DFT results

Formula  Symmetry  System  Method  Remark  Result  experiment
Ho2ScHfB8  P6/mmm  (10-14) surface  r2SCAN  -  work function Φ 3.6 eV  -
Hf5C4N  Immm, orthorhombic  (010) surface  r2SCAN  -  surface energy γ 1.8 J m⁻²  -
ZnBaSi  I4_1md, tetragonal  -  r2SCAN  -  K0 47 GPa  -
Tl3W4Nb4Ti4  I4/mmm, tetragonal  -  r2SCAN  -  ρ 11.49 g/cm^3; cohesive energy of the solid 5.49 eV/atom; N(EF) 0.738 per eV per atom  -
As15Te2S16Br15  P1, triclinic  spin polarization neglected  HSE06+D3  -  calculated VBM–CBM gap 1.3 eV  -
Ba4Al6O12(O2)  Cmc21  -  r2SCAN  -  depth of the hole polaron level 2.88 eV; hole self-trapping energy 1.49 eV; depth of the self-trapped hole level on O 2.88 eV  -
Sc2Ru3RhAl4  P4mm  -  r2SCAN  -  formation energy from the elements -0.8 eV/atom  -
Ti6Zr2GdBa7O23N  Cm, monoclinic  -  HSE06  -  calculated VBM–CBM gap 3.4 eV  -
Cu2O  Fd-3m, cubic  -  r2SCAN  -  formation energy from the elements -0.3 eV/atom  Cu2O (cubic, Pn-3m): formation enthalpy = -171 kJ/mol
ZnNdCsTe3  Cmcm, orthorhombic  -  r2SCAN  4f moments left out  net magnetic moment μ 0.0 Bohr magnetons per atom  -
Pa2Ta4Al7  R-3m  -  r2SCAN  -  formation energy from the elements -0.3 eV/atom  -
YTbLi2Te4  Cm, monoclinic  (101) surface  r2SCAN+rVV10  -  surface energy γ 0.5 J m⁻²  -
Mo2Nb3Si3C  P6_3/mcm, hexagonal  (11-20) surface  r2SCAN  -  work function Φ 4.5 eV  -
MoP2  Pm, monoclinic  -  r2SCAN  -  V/N 17 Å³ per atom  -
AlLuSeS2  R3m, rhombohedral  -  r2SCAN  -  formation energy from the elements -1.7 eV/atom  -
CeInB2O6  R-3, rhombohedral  (10-14) surface  r2SCAN  -  surface energy γ 0.8 J m⁻²  -